Crystal & Space group & Case & Method & Result & experimental value \\
\hline
MnSb$_{4}$O$_{12}$ & P1, no. 1 & - & r²SCAN+U & computed band gap in the presence of spin-orbit coupling 1.92 eV & - \\
BaSr3Zr4O12 & P4/mmm & - & r²SCANh & computed band gap in the presence of spin-orbit coupling 4.64 eV; density 5.55 g/cc; ΔE vs. competing phases 37 meV atom⁻¹ & - \\
Cu$_{2}$SiS$_{3}$ & Cmc2$_{1}$, no. 36 & temperature: 600, carriers: holes, doping: 19 & r²SCAN's bands with HSE06+D3's correction to the gap (with spin-orbit coupling) & computed band gap in the presence of spin-orbit coupling 2.47 eV & Cu2SiS3 (phase not stated): band gap 2.56 eV \\
Rb$_{4}$NaNb$_{5}$O$_{15}$ & Pm, no. 6 & - & HSEsol & computed band gap in the presence of spin-orbit coupling 3.40 eV; density 5.48 g/cc; ΔE vs. competing phases 36 meV atom⁻¹ & - \\
In2AsP & I-42d & temperature: 600, carriers: holes, doping: 19 & r²SCAN's bands with HSE06+D3's correction to the gap (with spin-orbit coupling) & computed band gap in the presence of spin-orbit coupling 1.02 eV & - \\
Cu$_{2}$Al$_{2}$TeS$_{3}$ & C2, no. 5 & temperature: 600, carriers: holes, doping: 19 & r²SCAN's bands with HSE06's correction to the gap (with spin-orbit coupling) & computed band gap in the presence of spin-orbit coupling 2.37 eV & - \\
ZnAlSbTe & R3m, no. 160 & gap: HSE06, wavelength: 589, thickness: 500 & HSE06 (with r²SCAN's spin-orbit coupling added) & computed band gap in the presence of spin-orbit coupling 1.83 eV; computed band gap indirectness with SOC (E$_{dir}$ − E$_{g}$) 0.00 eV & - \\
AsSe$_{2}$ & P2$_{1}$, no. 4 & temperature: 600, carriers: holes, doping: 19 & r²SCAN's bands with HSE06's correction to the gap (with spin-orbit coupling) & computed band gap in the presence of spin-orbit coupling 1.34 eV & - \\